PET-OMat-S (machine-learned potential) predicts that orthorhombic GdYGe2 (Amm2) has a lowest optical phonon at the zone centre (negative if imaginary) of 87.55 cm⁻¹.

PET-MAD-S 1.6 (machine-learned potential) predicts that monoclinic GaAl3PSb3 (Cm) has a lowest optical phonon at the zone centre (negative if imaginary) of 51.28 cm⁻¹.

SevenNet-0 (machine-learned potential) predicts that AgCuCl2 (P3m1) has a lowest optical phonon at the zone centre (negative if imaginary) of 28.56 cm⁻¹.

PET-OMAD-S (machine-learned potential) predicts that orthorhombic WMoN2 (Pmm2) has a lowest optical phonon at the zone centre (negative if imaginary) of 84.61 cm⁻¹.

PET-OMat-S (machine-learned potential) gives orthorhombic Fe2CoCu (Pmmm) a lowest optical phonon at the zone centre (negative if imaginary) of 121.3 cm⁻¹.

PET-MAD-S 1.6 (machine-learned potential) gives tetragonal WAlBi (I4mm) a lowest optical phonon at the zone centre (negative if imaginary) of 117.4 cm⁻¹.

SevenNet-l3i5 (machine-learned potential) gives trigonal GaAlNP (P3m1) a lowest optical phonon at the zone centre (negative if imaginary) of 65.14 cm⁻¹.

LDA predicts that monoclinic TiSnSSe3 (Cm) has a lowest optical phonon at the zone centre (negative if imaginary) of 51.25 cm⁻¹.

MACE-MPA-0 (machine-learned potential) predicts that orthorhombic TaNbAsP (Imm2) has a lowest optical phonon at the zone centre (negative if imaginary) of 122.1 cm⁻¹.

LDA predicts that rhombohedral GeBiSbTe4 (R3m) has a lowest optical phonon at the zone centre (negative if imaginary) of 42.03 cm⁻¹.

SevenNet-0 (machine-learned potential) predicts that W2Cr5 (C2/m) has a lowest optical phonon at the zone centre (negative if imaginary) of 50.62 cm⁻¹.

PBEsol gives orthorhombic HfTiN2 (Pmmn) a lowest optical phonon at the zone centre (negative if imaginary) of 130.1 cm⁻¹.